First-principles data

Formula; Case; Functional; Remark; Stable defect charge at E_F − E_V = 0, with E_V that of GaN [e]; Stable charge state at the CBM of GaN [e]
near-interface N dangling bond back-bonded to two Si for Si3N4 on polar GaN faces; 4.6 Å into the amorphous Si3N4 from interface 2, the N face, (000-1), of GaN against Si3N4; HSE06; "one site in one model; shallow levels aren't counted; the defect moves or rebonds away from this site"; 1; -1
Se at the site of a nitrogen dangling bond with three Ga neighbours, near the interface of an Al2SiO5 on GaN(0001) stack; 1.2 Å into the GaN from interface 2, the N face, (000-1), of GaN against Al2SiO5; HISS; "one site in one model; shallow levels aren't counted; includes a wider rearrangement of the stack; the carrier is trapped on other atoms nearby"; 1; 0.00
Al2O3/GaN(0001) with F_N near the interface; 6.2 Å into the GaN from interface 1, the Ga face, (0001), of GaN against Al2O3; r²SCAN; "one site in one model; shallow levels aren't counted"; 2; 0.00
an N vacancy with added 2 F near the interface of SiO2 on GaN(1-100); 0.5 Å into the GaN from interface 1; HSE06; "one site in one model; shallow levels aren't counted; its depth differs with its charge"; 1; -1